Task: estimate the r²SCAN result for a sulfur divacancy in zinc blende ZnS (charge +2, atom: Zn with 2 S at 2.41 to 2.50 Å and 2 Zn at 2.69 to 2.75 Å, part of the defect).
Answer: ground-state q_Bader(Zn) 0.39 e and change in Zn Bader charge relative to the perfect crystal -0.55 e

Q: What does r2SCAN on r2SCAN+rVV10 geometries give for a Zn atom (in HOZn; bonded to O, and to 2 O of the surface) of the adsorbed product of the step O-ZnMe* + H2O → O-Zn(OH)* + CH4 (earlier: ZnMe2 binds at O-H and loses Me as CH4) on (0001) face of wurtzite-structure ZnO after hydroxylation, carrying 5.6 OH bridges per nm² (at a coverage of 0.92/nm²) (remark: the slab has an unscreened polarization field; the product may have lower forms)?
A: The Bader atomic charge q(Zn) in the electronic ground state is 1.20 e, the QTAIM charge of Zn in the presence of the core hole, including the hole's charge is 1.76 e and the screening electrons gained by the adsorbate with the core hole (Bader count, which overstates charge transfer) is 0.38.